formula, space group, method, calculated electronic band gap [eV]
TiMoIr₃Co₃, P-4m2, DFT-LDA, 0.0
HfZrTi2O8, Pmm2, DFT (PBE), 2.0